| crystal | symmetry | case | experiment | functional | remark | net magnetic moment [μB per atom] |
|---|---|---|---|---|---|---|
| Au3In | - | (100) film, about 7 Å thick, with Co for the outermost Au | - | DFT (PBEsol) | - | 0.83 |
| rhombohedral iron(III) oxide (Fe2O3) | R-3c | (0001) face, 6.6 Å film | - | DFT-LDA | - | 0.93 |
| Fe2Ni | C2/m | - | - | DFT (PBE) | - | 1.89 |
| cubic TaMn2Al | Fm-3m | (110) face, 8.4 Å film | - | DFT (PBE) | - | 0.81 |
| Co2PtNi2 | R3m | (11-20) surface, 5.1 Å film | - | DFT (PBE) | - | 1.07 |
| vanadium dioxide(B) | C2/m | (100) face, 11.5 Å film | - | DFT (PBEsol) | - | 0.33 |
| monoclinic RuCoNi | P21/m | (010) face, 5.1 Å film | - | vdW-DF | - | 0.68 |
| cubic GdPt3 | Pm-3m | (111) face, 9.4 Å film | - | DFT (PBE) | - | 1.78 |
| trigonal MgCuZnO3 | P3m1 | (11-20) face, 4.8 Å film | - | DFT (PBEsol) | - | 0.17 |
| monoclinic Ti2Cl3I3 | Pm | - | - | optB88-vdW | - | 0.00 |
| cubic nickel (Ni) | Im-3m | - | Ni (bcc, Im-3m): saturation moment per atom 0.52 μB (film, grown on GaAs(100), thickness up to 3.5 nm) | DFT (PBEsol) | - | 0.52 |
| HoN | Fm-3m | - | saturation moment per atom 4.6 μB (0 K) | DFT (PBE) | not the ground state | 2.00 |